Simulation summary

r2SCAN with spin-orbit coupling predicts that Cs3NbCl8 (P63mc) has a r2SCAN spin splitting at the conduction band minimum of 0.000 meV, a linear spin-splitting coefficient at the conduction band minimum (r2SCAN) of 0.00 eV Å, a r2SCAN Rashba fraction of the CBM spin texture of 0.00 % and a valence-band-edge valley splitting calculated with r²SCAN of 0.000 meV.